We ran rev-vdW-DF2 on the reaction Ta(CH3O)4(NH2)* → Ta(CH3OH)(CH3O)3(NH)* on N-terminated ε-TaN(10-11) and found that its dTS(N-H), breaking bond is 1.30 angstrom, its d(O–H) at the transition state for the incipient bond is 1.23 angstrom, its imaginary frequency of the transition state (magnitude, rigid slab) is 1152 1/cm, its net Bader charge of the adsorbate at the transition state is -0.89 e and its ΔE_ZPE‡ for the forward reaction is -0.13 eV.
When the reaction Hf(MeCp)(NH)* → Hf(MeCp)N* + H* on Hf/N-terminated HfN(100) is calculated with rev-vdW-DF2 (remark: the barrier may be too low, as DFT didn't follow the whole path), the dTS(N-H), breaking bond is 1.46 angstrom, the imaginary frequency of the transition state (magnitude, rigid slab) is 1261 1/cm, the net Bader charge of the adsorbate at the transition state is -0.65 e and the ΔE_ZPE‡ for the forward reaction is -0.11 eV.
We ran rev-vdW-DF2 on the step N₂H₄* + F* → NH₂NH* + HF* on Rh(111) with a preadsorbed F coverage of 9.9 nm⁻² (A = 1.01 nm²) and found that its dTS(N-H), breaking bond is 2.02 angstrom, its d(H–F) at the transition state for the incipient bond is 0.97 angstrom, its imaginary frequency of the transition state (magnitude, rigid slab) is 456 1/cm, its net Bader charge of the adsorbate at the transition state is 0.23 e and its ΔE_ZPE‡ for the forward reaction is -0.10 eV.
We ran rev-vdW-DF2 on NH₂* → NH* + H* on Al/Cu-terminated η2-CuAl(001) (axes b < c < a) and found that its dTS(N-H), breaking bond is 1.66 angstrom, its imaginary frequency of the transition state (magnitude, rigid slab) is 1140 1/cm, its net Bader charge of the adsorbate at the transition state is -1.49 e and its ΔE_ZPE‡ for the forward reaction is -0.25 eV.